DFT results

When MnTiO3 (space group Pnma) is calculated with r²SCAN+U, the magnetic moment is 0.00 μB/atom. When LaOF (space group Pnma) is calculated with r2SCAN, the C44 is 51.7 GPa, the C55 is 53.9 GPa and the C66 is 70.9 GPa. When Y4CuSe3 (space group Cmmm) is calculated with r2SCAN, the V/N is 23.9 Å³/atom. We ran r²SCAN+rVV10 on Sr4NTe2 (space group I4/mmm) and found that its N 2p PDOS per atom integrated over occupied states is 4.9, its occupied N 2p band center relative to the Fermi level is -3.05 eV, its Te 5s PDOS per atom integrated over occupied states is 1.8, its occupied Te 5s band center relative to the Fermi level is -12.96 eV, its Te 5p PDOS per atom integrated over occupied states is 5.3 and its occupied Te 5p band center relative to the Fermi level is -4.64 eV. We ran r2SCAN on Au3Al (space group C2/m) and found that its ⟨ε_2^inter⟩ (800–2500 nm) is 33. We ran r2SCAN on Li2CrUS4 (space group P2/m) and found that its N(E_F) with SOC is 0.09 per eV per atom. We ran r2SCAN on YbFe6Ga6 (space group Immm) and found that its shear modulus is 74.2 GPa, its Young modulus is 185 GPa, its Poisson's ratio is 0.25, its calculated density is 8.41 g/cm3, its modulus of hydrostatic compression is 124 GPa and its universal elastic anisotropy index is 0.62. We ran r2SCAN on the 193Ir Mössbauer effect in Ti3NiIr2Zn2Al (space group Amm2) and found that its iridium isomer shift referenced to metallic iridium is 1.59 mm/s. We ran r2SCAN on La5Si3N (space group I4/mcm) and found that its N 2p PDOS per atom integrated over occupied states is 3.8 and its occupied N 2p band center relative to the Fermi level is -3.18 eV. We ran r²SCAN+U on vanadium dioxide (VO2) (space group P-1) and found that its magnetic moment is 0.00 μB/atom. When Rb2CuCl2F4 (space group I4/mmm) is calculated with r²SCAN shifted to the HSE06 gap, the zero-frequency electronic refractive index is 1.82, the ε_inf is 3.32, the index of refraction at 589 nm is 1.92, the long-wavelength Δn is 0.669, the optical anisotropy Δn (589 nm) is 0.859 and the direct absorption onset at α = 1 μm⁻¹ is 3.61 eV. When BiNiSe (space group P3m1) is calculated with r²SCAN+rVV10, the imaginary part of the interband dielectric function at 3 eV is 11 and the imaginary part of the interband dielectric function at 5 eV is 5.5.